HSE06 gives tantalum-site silver in Ta₂GaC MAX phase (1 out of 16) a DOS within ~0.4 eV of EF of 0.276 states/eV per atom.

HSE06 gives a neutral Cd vacancy in CdSiAs2 (space group P-4m2) (32-atom cell) a DOS within ~0.4 eV of EF of 0.214 states/eV per atom.

HSE06 predicts that Bi substituting for Si in Cu3Si (space group C2/m) (1 in 8) has a DOS within ~0.4 eV of EF of 0.249 states/eV per atom.

HSE06 predicts that Zn substituting for Cu (site 1 of 3) in MgCu9Sn2 (space group R-3m) (3.7% Zn) has a DOS within ~0.4 eV of EF of 0.266 states/eV per atom.

HSEsol gives iridium-site gold in Cu3Au-type TiIr₃ (1 out of 24) a DOS within ~0.4 eV of EF of 0.465 states/eV per atom.

PBEsol gives zirconium-site scandium (6-fold site) in Zr₄C₃P (space group P6₃/mmc, no. 194) (1 out of 24) a DOS within ~0.4 eV of EF of 0.237 states/eV per atom.

SOGGA predicts that copper-site zinc in Y₂AuCuSi₂ (space group P6̄m2, no. 187) (1 out of 4) has a DOS within ~0.4 eV of EF of 0.482 states/eV per atom.

r2SCAN predicts that cobalt-site zinc in Y₂CoNiB₂N₂ (space group P4̄m2, no. 115) (1 out of 4) has a DOS within ~0.4 eV of EF of 0.342 states/eV per atom.